First-principles data

crystal & case & functional & remark & result \\
\hline
C$_{2}$H$_{2}$ adsorbate on RuSi(110) in the CsCl structure, terminated by both Ru and Si, carrying 14.4 preadsorbed Si per nm² & A = 0.97 nm² & rev-vdW-DF2 & the surface itself rearranges; an adsorbed state may be short-lived & nearest surface Si distance from adsorbate C 1.92 Å; adsorbate C–H bond length 1.10 Å; r(C–C) within the adsorbate 1.56 Å \\
adsorbed CH$_{3}$N(CH$_{2}$)CHCH on Co/Si-terminated CoSi$_{2}$(110) & - & rev-vdW-DF2 & - & nearest surface Si distance from adsorbate C 1.88 Å; nearest surface Co distance from adsorbate C 2.03 Å; nearest surface Si distance from adsorbate N 1.93 Å; r(C–C) within the adsorbate 1.44 Å; d$_{max}$(C-N) within the adsorbate 1.51 Å \\